Computed values

Formula & Space group & Theory & Result \\
\hline
LiCr2Cl6 & C2 & r²SCAN+U & magnetic moment 0.78 μ_B/atom \\
Sn5Au4Mg & R3m, No. 160 & r²SCAN & crystallographic density Dx 9.93 g/cc; decomposition energy ΔEd (compound minus competing phases) 47 meV per atom; cohesive energy per atom 3.34 eV per atom; total DOS at the Fermi energy 0.35 per eV per atom \\